DFT results

| compound | space group | theory | remark | energy relative to the P2/c order [meV/atom] |
|---|---|---|---|---|
| TaScO4 | Pnc2 | MACE-MPA-0+D3(BJ) (machine-learned potential) | - | 15.29 |
| GaTaO4 | Pnc2 | RPA@r2SCAN | - | 27.38 |
| ordered Sn0.75Ge0.25Te | Cmmm | GGA-PBEsol | - | -0.377 |
| WZnO4 | P1 | WC | doubtful: it includes the strain energy of another functional's geometry | 113.6 |
| AlNiCoSi2 | Cm | HSE | doubtful: it includes the strain energy of another functional's geometry | 6.974 |
| NbInO4 | P-1 | r²SCAN | - | 63.00 |